{"formula": "YIrGa intermetallic", "sg": "Pnma", "case": "Ti_{Y}, substitution level 1/8", "xc": "LDA", "remark": "doubtful: it includes the strain energy of another functional's geometry", "substitution energy [eV]": 1.1}
{"formula": "PdPtSi4", "sg": "Fdd2", "xc": "MACE-MPA-0 (machine-learned potential)", "shear modulus (Hill average) [GPa]": 54.84, "Young's modulus (Hill average) [GPa]": 147.5, "highest zone-centre vibration of the computed cell [cm⁻¹]": 406.0, "energy of mixing from PtSi2 and PdSi2 in the Pnnm structure [meV/atom]": -3.002, "Poisson's ratio (Hill average)": 0.345, "longitudinal speed of sound in a polycrystal [km/s]": 5.723}
{"formula": "cesium fluoride CsF2", "case": "(001) surface slab, with a thickness of about 11 Å", "xc": "HSE06", "work function [eV]": 7.6}
{"formula": "PtTa2S2Se4", "sg": "C2/m", "case": "sheet, 1 layer", "xc": "SevenNet-0 (machine-learned potential)", "remark": "doubtful: it includes the strain energy of another functional's geometry", "formation energy [eV/atom]": -0.8}
{"formula": "trirutile-type nickel tantalate", "case": "(100) face, 4.7 Å thick film", "xc": "PBEsol+DMFT", "largest lasting moment of a d shell in the paramagnet [μB]": 1.883, "largest instantaneous moment of a d shell [μB]": 1.919}
{"formula": "Ta2AuAl intermetallic", "sg": "P4/mmm", "case": "(110) face, 8.1 Å thick film", "xc": "PBEsol", "surface energy [J/m2]": 2.2}
{"formula": "ScZr7", "sg": "Immm", "case": "(100) surface, 7.8 Å film", "xc": "PBEsol", "surface energy [J/m2]": 1.9}
{"formula": "manganese zinc oxide MnZn2O3", "sg": "Cc", "case": "F_{O} (site 1 of 3), substitution level 1/18", "xc": "PBEsol+DMFT", "largest lasting moment of a d shell in the paramagnet [μB]": 4.831, "largest instantaneous moment of a d shell [μB]": 4.848}
{"formula": "V4Mo intermetallic", "sg": "R-3m", "case": "(0001) face, 8.7 Å thick film", "xc": "HSE06", "work function [eV]": 3.7}
{"formula": "3R-copper indium oxide", "case": "Na_{Cu}, substitution level 1/13", "xc": "HSE06", "calculated widest gap near the Fermi level [eV]": 1.732, "calculated gap between filled and empty levels [eV]": 1.732}
{"formula": "mercury thallium chloride HgTlCl", "sg": "P4/nmm", "case": "(100) face, 6.5 Å thick film", "xc": "r2SCAN", "electron affinity [eV]": 3.3}
{"formula": "Y2ScGa6 intermetallic", "sg": "P6/mmm", "xc": "HISS", "calculated band gap [eV]": 0.0}
{"formula": "211 MAX phase Ti2AlC", "case": "Pb_{Al}, Pb doping level: 5.56%", "xc": "HSE06", "density of states within about 0.4 eV of the Fermi level [states/eV per atom]": 0.273}
{"formula": "ordered Ge1.5Si1.5C2", "sg": "Imm2", "case": "In_{Ge} (site 1 of 3), substitution level 1/15", "xc": "rMS-RPBEl", "density of states within about 0.4 eV of the Fermi level [states/eV per atom]": 0.115}
{"formula": "Cu2MnZrS4", "sg": "Fmm2", "case": "Zn substituting for Cu, 1 in 8", "xc": "PBEsol", "lattice constant a [Å]": 7.616, "lattice constant b [Å]": 7.611, "lattice constant c [Å]": 10.76, "mean distance from the doped site to its 4 nearest neighbours [Å]": 2.324, "change in volume per atom [%]": 0.424}
{"formula": "Nb4V2Mo3 intermetallic", "sg": "P-3m1", "case": "(10-10) face, 7.8 Å thick film", "xc": "HSE06", "remark": "doubtful: it includes the strain energy of another functional's geometry", "surface energy [J/m2]": 2.9}